Computed values

We ran DFT-LDA on ordered SnS0.5Se0.5 (1 0 0) (Pmn2_1) (4.1 Å slab) and found that its γ_surf is 0.4 J m⁻².
When Si5CGe4 (1 0 0) (Imm2) (3.7 Å slab) is calculated with r²SCAN (remark: doubtful: it includes the strain energy of another functional's geometry), the γ_surf is 0.9 J m⁻².
When the (100) surface of orthorhombic ZnSiN2 (Pna21) (5.3 Å film) is calculated with GGA-PBE, the γ_surf is 1.6 J m⁻².
We ran GGA-PBE on Mg2Cd2Se3Te (11-20) (P3m1) (8.8 Å slab) and found that its γ_surf is 0.3 J m⁻².
We ran SevenNet-0 (machine-learned potential) on CrNb2CN2 (0 1 0) (Imm2) (6.5 Å slab) and found that its γ_surf is 0.9 J m⁻².
We ran PBE+D3(BJ) on antifluorite Mg2Sn (1 1 0) (7.1 Å slab) (remark: doubtful: it includes the strain energy of another functional's geometry) and found that its γ_surf is 0.9 J m⁻².
When LaNiZnSi (1 0 0) (Cmmm) (10.4 Å slab) is calculated with GGA-PBE, the γ_surf is 1.1 J m⁻².
When the (010) surface of TaVO5 (P21/m) (7.5 Å film) is calculated with vdW-DF2 (remark: doubtful: it includes the strain energy of another functional's geometry), the γ_surf is 0.6 J m⁻².